Computed values

With r²SCAN, we obtain for the Mn_Co-N_i pair in Co (cobalt) (Fm-3m) (supercell with 108 lattice sites) (remark: not checked against measurements; r2SCAN overstates cobalt's moment; the functionals find different magnetic states; only an order of magnitude, with no vibrational entropy) a log10 of the equilibrium association constant K = [XY]/([X][Y]) in dilute solution at 100 °C (pair and free-solute concentrations per host atom) of 5.2 and a log10 of the equilibrium association constant K = [XY]/([X][Y]) in dilute solution at 400 °C (pair and free-solute concentrations per host atom) of 3.2.
With r²SCAN with a full core hole, we obtain for an O atom (neighbours Ga at 1.89 Å (which has 4 O), Zn at 1.96 Å (4 O), Zn at 2.07 Å (4 O), In at 2.38 Å (3 O); 3.18 Å from the defect) at an O vacancy (charge 0; the missing O was bonded to 2 In and 2 Zn; nearest metals In at 1.6 Å, Zn at 1.8 Å, In at 2.3 Å, Zn at 2.5 Å and Zn at 3.4 Å) in amorphous In-Ga-Zn-O (In:Ga:Zn = 2:1:3) (1 eV broadening, energies calibrated against the measured ZnO peak) (remark: such values missed their lab check; a learned potential made the glass) an oxygen K-edge photoabsorption onset (defined by σ reaching 0.25 Mb) of 531.94 eV, a spectral centroid E_c of the oxygen K-edge absorption in the range 528 to 548 eV of 538.49 eV, an O K-edge XANES peak energy (peak 1 of 3) of 535.3 eV, an energy of the 2nd of 3 peaks in the O K-edge XANES of 539.5 eV and a position of the 3rd of 3 oxygen K-edge X-ray absorption peaks of 546.6 eV.
Calculations on the Si_Hf–La_Hf pair in ordered Hf0.5Zr0.5O2 (Pc) (polar orthorhombic phase, Hf and Zr in alternate (001) planes, charge 0, spin 1/2, about C1 symmetry, nucleus: Hf with 7 O at 2.07 to 2.20 Å, 2.14 Å from the atom with the most spin) with HSE06 (remark: a lower, rearranged state exists) yield a net unpaired spin inside the atomic Voronoi polyhedron of -0.009 electrons, an atomic p spin population ρ_p (PAW sphere) of -0.001 electrons and a d contribution to the site's PAW-sphere spin magnetisation of -0.008 electrons.
With r²SCAN, we obtain for Sb substituting for Si at the coincidence interface of Si-terminated NiSi2(111) with Ta-terminated WC-type TaN(0001) (most stable site, one solute atom per 0.88 nm², matched at 7:12 surface cells, rotated by 10.9°, TaN strained by -1% and -1%) (remark: an idealized interface, with no sites tried inside the TaN) a shortest Sb-Ni distance from the solute of 2.54 Å, a shortest Sb-Si distance from the solute of 2.76 Å, a shortest Sb-Ta distance from the solute of 2.99 Å, a net Bader charge of the Sb solute of -0.09 e and an atomic volume of the Sb solute (Voronoi) of 17.8 Å³.
Calculations on an ordered alloy with Mg substituting for 1 of 16 Mo atoms in Mo (molybdenum) (Im-3m) (Mo15Mg (Pm-3m), neutral cell, [100] uniaxial tension with lateral and shear stresses relaxed) with r²SCAN yield a volume change at 1% tensile strain of 0.5 %, a volume change at 2.5% tensile strain of 1.2 %, a volume change at 5% tensile strain of 2.3 %, a volume change at 7.5% tensile strain of 3.4 %, a volume change at 10% tensile strain of 4.3 % and a volume change at 12.5% tensile strain of 5.0 %.
With r²SCAN with a full core hole, we obtain for an O atom (neighbours Ga at 1.84 Å (which has 4 O), Ga at 1.87 Å (4 O), Zn at 2.06 Å (2 O); 3.32 Å from the defect) at an O vacancy (charge 0; the missing O was bonded to 2 Ga and 2 Zn; nearest metals Zn at 1.6 Å, Zn at 1.6 Å, Ga at 1.9 Å, Ga at 2.5 Å and Ga at 3.5 Å) in a-Ga-Zn-O (cation ratio Ga:Zn = 2:1) (1 eV broadening, energies calibrated against the measured ZnO peak) (remark: not checked against measurements; a learned potential made the glass) a maximum cross-section σ_max of the 1st of 3 O K-edge absorption peaks of 1.27 Mb, a X-ray absorption cross-section σ at the 2nd of 3 O K-edge peaks of 0.95 Mb and an absolute height of the 3rd of 3 oxygen K-edge absorption peaks of 0.39 Mb.
With r²SCAN+rVV10, we obtain for polar o-phase Hf0.5Zr0.5O2 (Pca21, No. 29) with Se at an anion-site fraction of 6.25% (cell relaxed to zero stress, single Hf16Zr16O60Se4 SQS, all units switched together through Pbcm, oxygen penetrating the cation planes) (remark: not checked against measurements) a ferroelectric switching barrier of 55.6 meV per formula unit, a relative energy of the reversed state (initial state = 0, dopants not redistributed) of 10.9 meV per formula unit and a ½ΔP on switching, c-axis component of 51.3 μC/cm2.
With r²SCAN+rVV10, we obtain for the ligand transfer F* + Si(CH3)4 → CH3* + SiF(CH3)3, which hands CH3 to the added Zr atom (originally bonded to 6 F) on (100) surface of β-ZrF4 with one ZrF4 unit added (1.54 nm^2 surface supercell) (remark: not checked against measurements) an initial-state adsorption energy E_ads (negative values indicate binding) of -0.47 eV, a reaction energy from the separated reactants to the separated products of 0.75 eV, an energy change from the separated reactants to the products as adsorbed, desorption not included of -0.14 eV and a desorption energy of the gaseous reaction product of 0.89 eV.
With r²SCAN+rVV10, we obtain for wurtzite Al0.67Sc0.33N with 8.33% of the anions replaced by As (zero stress, single Al32Sc16N44As4 SQS, homogeneous polarization switching via the nonpolar h-BN-like phase) (remark: this method missed its lab check; real films switch at far lower fields) an E_c,int from the path's maximum slope, forward direction of 26.2 MV/cm and an E_c (intrinsic, max. path slope, backward) of 27.7 MV/cm.
With GGA-PBEsol, we obtain for randomly placed Pt atoms on Al sites in Al (Fm-3m) (12.0 per 100 lattice sites) a root mean square deviation (RMSD) of atomic positions from the lattice sites of 0.11 Å and a largest principal strain against the perfect crystal at equal volume, in any cell, uncertain by up to 2 points of 0.7 %.
Calculations on a free-standing (101)-oriented anatase TiO2 film (I41/amd, 6 cation layers thick) (2×1 lateral cell (39 Å²), no adsorbates, 1 substitutional Al at Ti sites and 1 H_i, dopants in the film centre) with r²SCAN+rVV10 (remark: not checked against measurements; the k-mesh can miss a band edge) yield a mean ionization potential (IP) of the top and bottom surfaces of 7.69 eV, an electron affinity referenced to the mean vacuum level of the two surfaces of 4.99 eV and a calculated band gap E_g (counting any surface states) of 2.70 eV.
With RPBE//r²SCAN+rVV10, we obtain for the reaction O-Ni(acac)* + NH3 → O-Ni(NH2)* + Hacac (co-reactant's ligand exchange; following O-H* + Ni(acac)2 → O-Ni(acac)* + Hacac; the grafted Ni is bonded to one O and one OH of the surface) on OH-terminated α-cristobalite SiO2(101), 4.9 single SiOH/nm² (periodic surface cell, 1.63 nm²) (remark: not checked against measurements) a binding energy before reaction (negative if bound) of -0.83 eV and an E_rxn at the most stable site found (separated products vs. separated reactants) of 0.71 eV.
With LAK on r²SCAN geometries, we obtain for bulk GaN (P63mc) in which indium occupies 2.78% of the gallium positions (impurity density 1.2×10²¹ cm⁻³) (periodic charge-neutral doping, pristine r2SCAN lattice constants, SOC not included) (remark: not checked against measurements) a number of free carriers each dopant contributes to the host bands of 0.00.
Calculations on antipolar orthorhombic (Pbca) Hf0.5Zr0.5O2 doped with 6.25 cat.% Ba, charge-compensated by oxygen vacancies on 3.12% of the O sites (epitaxial constraint: polar phase (001), biaxial strain +2%, orientation of lowest energy for this phase, 1 SQS, Hf15Zr15Ba2O62) with HSE06 on r²SCAN+rVV10 geometries (remark: not checked against measurements) yield a shift of the highest occupied level from its position in the polar Pca2_1 film, using anion alignment of -0.15 eV and a CBO with respect to the polar Pca21 film, aligned at the anions of 0.13 eV.
Calculations on the reaction N-SiH2(NMe2)* + NH3 → N-SiH2(NH2)* + HNMe2 (co-reactant's ligand exchange; following N-H* + SiH2(NMe2)2 → N-SiH2(NMe2)* + HNMe2; the grafted Si is bonded to one NH of the surface) on (0001) face of β-Si3N4 bearing 6.0 NH2 and 6.0 NH per 100 Å² (slab area 1.50 nm² per cell) with transition-state theory on r²SCAN+rVV10 (remark: this method missed its lab check on barriers) yield a log10 of the reaction rate per free site (s⁻¹) from the gas phase at 1 Torr and 100 °C of -12.6, a log10 of the reaction rate per free site (s⁻¹) from the gas phase at 1 Torr and 200 °C of -9.5, a log10 of the reaction rate per free site (s⁻¹) from the gas phase at 1 Torr and 300 °C of -7.4, a log10 of the reaction rate per free site (s⁻¹) from the gas phase at 1 Torr and 400 °C of -5.9, a log_10 k(100 °C) for barrier crossing by the adsorbed reactant (k in s⁻¹) of -8.0 and a log_10 k(200 °C) for barrier crossing by the adsorbed reactant (k in s⁻¹) of -4.2.
With r²SCAN on HSE06 geometries, we obtain for the v_Al–Zn_Al pair in alpha-alumina (R-3c) (charge -1, spin 3/2, about C1 symmetry, nucleus: O with 4 Al at 1.86 to 2.07 Å, 4.86 Å from the atom with the most spin) (remark: the ground state is unsure; in a test radical the isotropic part was over 25% off the all-electron value) an isotropic ¹⁷O hyperfine constant A_iso of -12.8 MHz and an electron–nuclear dipolar coupling constant T for ¹⁷O (A∥ = A_iso + 2T) of -8.28 MHz.
With r²SCAN on r²SCAN+rVV10 geometries, we obtain for intact adsorbed SiCl4 on AlN(0001), with OH on three in four of the top Al atoms and H2O on the rest (coverage 1.00 per nm²) (remark: the slab has an unscreened polarization field; the surface is metastable, as it has a lower form; partly dissociated, with a bond stretched by over 18%; a bond of the surface opens) a ΔE_vac relative to the adsorbate-free surface of 1.10 eV.
With r²SCAN with HSE06 band edges, we obtain for a Mo_i center in rutile titanium dioxide (P42/mnm) (remark: a lower state may be missing; less sure for a partly filled d or f shell; an unsure finite-size correction; the host's gap is unsure; the guest may have taken a host atom's site) a (+6/+4) level relative to the valence band maximum of 2.31 eV and a (+6/+4) level's depth below the conduction band minimum of 1.07 eV.
Calculations on the Ni_i–S_Si pair in diamond cubic silicon (charge +1, spin 1/2, about C1 symmetry, nucleus: Ni with 1 S at 2.22 Å and 5 Si at 2.28 to 2.57 Å, part of the defect and with the most spin) with DD-PBE0 on HSE06 geometries (remark: not checked against measurements) yield a ⁶¹Ni quadrupole coupling constant of -9.91 MHz.
Calculations on amorphous Ni50Ta50 with one Ni atom replaced by Ge (mean of the per-site values) with r²SCAN (remark: this method missed its lab check; a learned potential made the glass; only 2 sites gave a value; sites were chosen for an easy hop of the host's atom) yield an activation energy offset from nickel self-diffusion by vacancy hopping (migration energy difference minus vacancy binding energy) of -0.34 eV.
With r²SCAN on HSE06 geometries, we obtain for the Ca_Ga–B_Ga pair in wurtzite gallium nitride (charge 0, spin 1/2, about Cs symmetry, nucleus: N with 3 Ga at 1.96 Å, with the most spin) a quadrupolar coupling constant C_Q for nitrogen-14 of 4.00 MHz and a net unpaired spin inside the atomic Voronoi polyhedron of 0.794 electrons.
With HSE06, we obtain for an added P atom (bonded to 3 C at 1.89 to 1.91 Å; 0.6 Å into the 4H-SiC from the interface at the Si face (0001) of 4H-SiC) at a Si dangling bond (backed by three C) with P in place of the Si (charge 0; 0.6 Å into the 4H-SiC from the interface at the Si face (0001) of 4H-SiC) in a stack of SiO2 on the polar faces of 4H-SiC (remark: one small model of the interface) a P IAO charge (ground state) of 0.55 e.
With rev-vdW-DF2, we obtain for the decomposition of surface-bound CHCHO to surface-bound CHCO and hydrogen adatom on Ir(100) (remark: this method missed its lab check; the saddle has no imaginary mode on a rigid slab; the saddle is mainly another motion than the bond's breaking) an activation energy from the adsorbed reactant of 0.59 eV.
Calculations on N on O's site next to Y on Hf's site in monoclinic HfO2 (P21/c) (charge +3, spin 1/2, on the O site with 3 Hf at a mean 2.08 Å, about C1 symmetry, nucleus: N with 2 O at 1.34 to 1.36 Å, 2 Hf at 2.47 to 2.58 Å and 1 Y at 2.95 Å, part of the defect and with the most spin) with DD-PBE0 on HSE06 geometries yield a ¹⁴N isotropic hyperfine coupling constant of 40.5 MHz, a ¹⁴N dipolar HFCC A_dip (A∥ = A_iso + 2A_dip) of 40.8 MHz, a quadrupolar coupling constant C_Q for nitrogen-14 of 4.94 MHz and a net unpaired spin inside the atomic Voronoi polyhedron of 0.657 electrons.